Calculated properties

PBEsol run on TiSiP in P4/nmm finished: elastic stiffness constant C33 = 301.6 GPa, elastic stiffness constant C44 = 65.03 GPa, Poisson's ratio (Voigt–Reuss–Hill average) = 0.232, longitudinal wave velocity of the polycrystalline aggregate = 8.246 km/s, polycrystalline transverse sound velocity = 4.872 km/s, elastic Debye temperature θD = 660.9 K
r2SCAN run on K2PuCl6 in C2/m finished: maximum spin magnetic moment on a single atom = 4.346 Bohr magnetons
PET-MAD-S 1.6 (machine-learned potential) run on V₂Zr₂C₃N in R-3m, no. 166, at the lattice parameters of Ti₂V₂C₃N finished: elastic stiffness constant C44 = 311.2 GPa, Poisson's ratio (Voigt–Reuss–Hill average) = 0.249, longitudinal wave velocity of the polycrystalline aggregate = 9.875 km/s, polycrystalline transverse sound velocity = 5.706 km/s, elastic Debye temperature θD = 893.1 K
HSE12s run on CuLuO₂ in R-3m, no. 166 finished: calculated minimum direct band gap = 4.334 eV
AK13 run on Cs2NaCoC6N6 in Fm-3m finished: average ε∞ = 2.230, n_avg (long-wavelength limit, mean over directions) = 1.493, optical birefringence (extraordinary minus ordinary) = 0.000
optB88-vdW run on ReSSe in R3m, no. 160 finished: volume = 19.4 Å³/atom
r2SCAN run on Pd6Se in R-3m, -2% uniaxial strain along [1-100] finished: elastic strain energy = 0.465 meV/atom, longitudinal stress in uniaxial tension (+) or compression (−) = -0.695 GPa
LDA run on AlNiCoNb in F-43m, no. 216 (remark: doubtful; without LO-TO splitting) finished: maximum zone-center phonon frequency (no LO-TO splitting) = 320 cm^-1
HSE06 run on SrMoS3 in Pm-3m finished: E_form = -0.97 eV per atom
HSE06 run on ordered Ga₀.₄Al₀.₆Sb in Cm, no. 8 finished: ρ_calc = 4.714 g/cm3, mean nearest-neighbor separation = 2.663 angstrom, length of lattice vector a = 14.44 angstrom, cell parameter along the b axis = 4.359 angstrom, c-axis lattice parameter = 10.66 angstrom, ∠(a, c) of the conventional cell = 119.5 °
SevenNet-l3i5 (machine-learned potential) run on ScBa₂C₄ in I4/mmm, no. 139 finished: K0 = 46 GPa
MACE-MPA-0 (machine-learned potential) run on Sr₂Pd₄As₃Pb in P-4m2, no. 115, biaxially strained by -2.25% in the (110) plane finished: volume = 21.2 Å³/atom
vdW-DF3-opt1 run on Ag3ZrSe4 in Pc (remark: doubtful: it includes the strain energy of another functional's geometry) finished: energy relative to the ordered Fmm2 structure = 3.438 meV/atom
PBEsol run on C₄H₁₂I₆O₄Ta₂ in P-1, no. 2, at the lattice parameters of C₄H₁₂Br₆O₄Ta₂ finished: calculated energy gap = 1.52 eV
HSE06+D3 run on carbon diselenide in P4₂/mnm, no. 136 (remark: doubtful) finished: hole effective mass (harmonic mean over directions) = 0.933 m₀
HSE06 run on Cd₃PbS₄ in Pm, no. 6, biaxially strained by +1.5% in the (001) plane finished: average electron effective mass = 0.29 m₀
PBEsol run on AlB2-type vanadium diboride, biaxially strained by -0.8% in the (0001) plane finished: min. optical phonon freq. at Γ (imag. as negative) = 494.1 cm^-1
BEEF-vdW run on CeSb5 in C2/m finished: volume = 28.9 Å³/atom
HSE06+D3 run on GeH₈ in I-4m2, no. 119, at p = 1 GPa (remark: doubtful: two programs disagree under rev-vdW-DF2) finished: length of lattice vector a = 5.110 angstrom, c-axis lattice parameter = 7.113 angstrom
r2SCAN run on Pu2Rh2In in P4/mbm finished: net spin moment = 2.00 μB/atom
optB86b-vdW run on Hf₃Si₂ in P4/mbm, no. 127 finished: E_form = -0.81 eV per atom
optPBE-vdW run on TiAu6Sn in C2/m finished: E_form = -0.17 eV per atom
HSE06 run on ordered InAs₀.₂₅Sb₀.₇₅ in Amm2, no. 38 (remark: doubtful: it includes the strain energy of another functional's geometry) finished: energy relative to the ordered I-42m structure = 6.507 meV/atom
HSE06+D3(BJ) run on PS₂ in P4₂nm, no. 102 finished: calculated energy gap = 0.83 eV
r2SCAN run on PtCo₂Ti₃Si₃ in Cm, no. 8, +3% strain along the [001] axis, no transverse cell relaxation finished: DOS within ~0.2 eV of EF = 0.675 states/eV per atom, elastic strain energy = 8.575 meV/atom, longitudinal stress in uniaxial tension (+) or compression (−) = 6.381 GPa
r2SCAN run on KRuO3 in R-3, +4.5% biaxial strain in the (0001) plane, other dimensions held finished: mean in-plane normal stress in the tension-positive convention = 12.19 GPa
LAK run on In3Al3P5Sb in P3m1 finished: median energy of optical transitions = 4.908 eV
TASK run on carbon oxysulfide in R3m, no. 160, biaxially strained by +1% in the (10-10) plane finished: calculated energy gap = 6.08 eV
HSE06 run on Sn₂Cu₂PtCoZr₂ in P-4m2, no. 115 finished: calculated energy gap = 0.00 eV
mTASK run on AlNiTlF₆ in P312, no. 149 finished: maximum spin magnetic moment on a single atom = 1.832 Bohr magnetons
r²SCAN+SOC run on CoAs₂O₆ in P-31m, no. 162 finished: net spin moment = 0.33 μB/atom
r²SCAN+rVV10 run on Co₂Cr in Cmcm, no. 63, biaxially strained by +2% in the (001) plane, cell otherwise fixed finished: calculated energy gap = 0.00 eV